First-principles data

r²SCAN gives a (001)-oriented orthorhombic ZrPtSi surface (space group Pnma) (Zr-terminated, with Si beneath) a mean in-plane tensile surface stress of 3.6 N/m.
HSE predicts that a (110)-oriented cubic antiperovskite Ca3PbO surface (terminated by half a layer of Ca, with CaPbO beneath, from the bulk band edges) has an electron affinity χ of 1.46 eV.
HSE predicts that Cu vacancy in Tl3Cu3Ta2S8 (space group C2) (site 4c at 0.13 0.25 0.68) has an acceptor level (-/0) above E_v of 0.07 eV and an acceptor level (-/0) below E_c of 2.55 eV.
r²SCAN gives a (010)-oriented orthorhombic BaBi2O5 surface (space group Cmcm) (terminated by 2 O, with Ba beneath) a surface energy γ of 0.48 J m⁻².
r²SCAN+rVV10 with HSE06 band edges predicts that Li_{i} in monoclinic iodosyl sulfate (space group C2/c) (remark: further charges may be stable) has an unpaired electron number in the q = +1 state of 0.00 and an unpaired electron number in the q = 0 state of 1.
r²SCAN gives a (001)-oriented K2NiF4-type calcium orthosilicate surface (space group I4/mmm) (O-terminated, with Ca beneath, from the bulk band edges) an electron affinity χ of -0.85 eV.
r²SCAN with HSE06 band edges predicts that Zr on Y's site in Y3Ga5O12 (space group Ia-3d) (remark: further charges may be stable) has a luminescence band width at 300 K for capture of a hole by the defect with charge 0 of 0.60 eV.
r²SCAN+U+rVV10 gives a (001)-oriented monoclinic titanous chloride surface (space group C2/c) (terminated by 3 Cl, with 2 Ti, pattern: 2 of 2 that end so beneath) a calculated surface electronic gap of 1.65 eV.